{"compound": "BaSr2Sn3O9", "space_group": "Cmmm", "method": "MACE-MPA-0 (machine-learned potential)", "lowest optical-branch frequency at the BZ center (negative for an imaginary mode) [1/cm]": -83.10}
{"compound": "cubic TiNbRu2", "space_group": "Fm-3m, no. 225", "method": "SevenNet-0 (machine-learned potential)", "lowest optical-branch frequency at the BZ center (negative for an imaginary mode) [1/cm]": 55.21}
{"compound": "zinc-blende InP", "space_group": "F-43m", "system": "-2% uniaxial strain along [111]", "method": "PBE+D3(BJ)", "lowest optical-branch frequency at the BZ center (negative for an imaginary mode) [1/cm]": 302.0}
{"compound": "tetragonal ZrO2", "system": "external pressure of 5 GPa", "method": "DFT (PBE)", "lowest optical-branch frequency at the BZ center (negative for an imaginary mode) [1/cm]": 121.0}
{"compound": "tetragonal GeO", "space_group": "P4/nmm, no. 129", "method": "r2SCAN+rVV10", "lowest optical-branch frequency at the BZ center (negative for an imaginary mode) [1/cm]": 128.6}
{"compound": "trigonal Mg2ZnO3", "space_group": "P-3m1, no. 164", "system": "ε_[0001] = -1%, uniaxial", "method": "DFT-LDA", "lowest optical-branch frequency at the BZ center (negative for an imaginary mode) [1/cm]": 161.2}
{"compound": "wurtzite GaP", "space_group": "P63mc, no. 186", "system": "(10-10) plane strained biaxially by +2%, remaining dimensions unchanged", "method": "DFT (PBEsol)", "lowest optical-branch frequency at the BZ center (negative for an imaginary mode) [1/cm]": 78.00}
{"compound": "tetragonal Cd2HgS3", "space_group": "I-4m2, no. 119", "system": "+1% (001) biaxial strain", "method": "r2SCAN meta-GGA", "lowest optical-branch frequency at the BZ center (negative for an imaginary mode) [1/cm]": 30.79}
{"compound": "cubic SrBaZr2O6", "space_group": "Fm-3m, no. 225", "method": "MACE-MPA-0 (machine-learned potential)", "lowest optical-branch frequency at the BZ center (negative for an imaginary mode) [1/cm]": -139.8}
{"compound": "hexagonal ZrSiC2", "space_group": "P63mc, no. 186", "system": "ε_[0001] = -2.25%, uniaxial", "method": "r2SCAN meta-GGA", "lowest optical-branch frequency at the BZ center (negative for an imaginary mode) [1/cm]": 29.94, "ε_∞ (isotropic average)": 11.95, "directionally averaged long-wavelength refractive index": 3.457}
{"compound": "hexagonal HfZr", "space_group": "P-6m2, no. 187", "method": "DFT (PBE)", "lowest optical-branch frequency at the BZ center (negative for an imaginary mode) [1/cm]": 77.30}
{"compound": "tetragonal ZrHfO4", "space_group": "P-4m2, no. 115", "system": "external pressure of 12 GPa", "method": "PET-OMAD-S (machine-learned potential)", "lowest optical-branch frequency at the BZ center (negative for an imaginary mode) [1/cm]": 138.2}